Computed values

1. Ni3Pd, thin (111)-oriented layer, approximately 8 Å thick: DFT (PBEsol) mean density of states in a window of roughly ±0.2 eV centred on EF 1.838 states/eV per atom, DOS spin polarization near EF -81.94 %, largest single-site spin moment (m_max) 0.773 Bohr magnetons
2. Hf4SSe6Te (Pm), Br substituting for Se (site 4 of 6), 1 in 12: DFT-LDA (remark: doubtful: it includes the strain energy of another functional's geometry) ΔE_sub -0.67 eV
3. Ge3Si4 (P1), neutral Si-on-Ge antisite (site 1 of 6), 28-atom cell: HSE06@PBE calculated largest eigenvalue gap in the neighborhood of the Fermi level 1.073 eV, calculated electronic gap between occupied and empty levels 1.073 eV
4. NaLiNb2O6 (C2/c, monoclinic): r2SCAN meta-GGA orientationally averaged electronic relative permittivity εr,∞ 3.706, directionally averaged long-wavelength refractive index 1.925
5. TaNb3C4 (R-3m, rhombohedral), (11-20) surface plane, 4.7-Å-thick slab: r2SCAN meta-GGA (remark: doubtful: it includes the strain energy of another functional's geometry) surface energy γ 3.43 J m-2
6. PtInGa (F-43m), Pb substituting for Ga, 1 in 8: DFT (PBE) a 6.330 Å, average nearest-neighbor distance at the 4-coordinate dopant site 2.834 Å, volumetric strain based on volume per atom 2.981 %
7. CrTaO4 (Pmn21), (100) surface, 9.1 Å film: WC ionization potential (IP) 4.91 eV
8. Al2SbAs (P-4m2, tetragonal), neutral missing Sb atom, simulation box of 32 atoms: LAK calculated largest eigenvalue gap in the neighborhood of the Fermi level 0.979 eV, calculated electronic gap between occupied and empty levels 0.000 eV
9. InGaS2 (P63mc, hexagonal), 2D form, 2-layer stack: optB88-vdW (remark: doubtful) ionization potential (IP) 6.34 eV
10. GeSiO4 (P-421m, tetragonal), (100) surface plane, 8.6-Å-thick slab: DFT (PBE) (remark: doubtful: it includes the strain energy of another functional's geometry) surface energy γ 0.95 J m-2
11. In2AlGaO6 (R3, rhombohedral): PBEsol+D3 calculated largest eigenvalue gap in the neighborhood of the Fermi level 1.727 eV, calculated electronic gap between occupied and empty levels 1.727 eV
12. Al4InGaTe2Se4, sheet: HSE06@PBE (remark: doubtful) electron affinity (EA) 3.49 eV